First-principles data

gas-phase dissociation HfCp(NH2)2 → Hf(NH2)2 + Cp | PBE0-D3(BJ)//ωB97X-D3(BJ) (remark: not checked against measurements; the spin-orbit correction may lower a closed shell slightly too much) | bond dissociation energy D_0: 4.36 eV
gas-phase dissociation ZnEt2(AsH3) → ZnEt(AsH3) + C2H5 | PBE0-D3(BJ)//ωB97X-D3(BJ) (remark: not checked against measurements) | bond dissociation energy D_0: 2.69 eV
cleavage of the BFCl–Cl bond in gas-phase BFCl2 | CCSD(T)//ωB97X-D3(BJ) (remark: not checked against measurements) | bond dissociation energy D_0: 5.13 eV
reaction Cu(N2)(g) → Cu(g) + N2(g) | B2GP-PLYP-D3(BJ)//ωB97X-D3(BJ) (remark: not checked against measurements) | bond dissociation energy D_0: 0.01 eV
the gas-phase dissociation SnF4(C2H4) → SnF3(C2H4) + F | PBE0-D3(BJ)//ωB97X-D3(BJ) (remark: not checked against measurements) | bond dissociation energy D_0: 4.27 eV
the gas-phase dissociation SiCl2(NH3) → SiCl(NH3) + Cl | PBE0-D3(BJ)//ωB97X-D3(BJ) (remark: not checked against measurements) | bond dissociation energy D_0: 4.38 eV
gas-phase dissociation Htfac → tfac + H, parent molecule: trifluoroacetylacetone (enol), tfac: the neutral radical of the trifluoroacetylacetonato ligand | ωB97M-V//ωB97X-D3(BJ) (remark: not checked against measurements) | bond dissociation energy D_0: 4.06 eV
cleavage of the SbCl2–I bond in gas-phase SbCl2I | PBE0-D3(BJ)//ωB97X-D3(BJ) (remark: not checked against measurements) | bond dissociation energy D_0: 2.20 eV